DFT results

Q: What does transition-state theory on optB88-vdW//r2SCAN+rVV10 (no better than guessing on published processes) give for the initial uptake of MoOCl4 after the inhibitor aniline (100 Pa; a full layer wherever it stays) on Mo(110) (clean) vs. a-SiO2 (4.1 OH nm⁻²) (precursor partial pressure 10 Pa) (remark: r2SCAN+rVV10 missed its lab check on sticking probabilities; first steps on ideal surfaces, not a film's selectivity; one patch of a glass that a learned potential made; the limits are for a further step that takes 1 s or no time; the slab has a lower form; this approach missed its lab check on selectivity; uptake on Mo(110) may be too high)?
A: The log10 uptake-rate ratio, Mo(110) over SiO2, at 550 °C (lower bound) is -3.3 and the upper bound of log_10(r_Mo(110)/r_SiO2), r = uptake rate, at 550 °C is 2.4.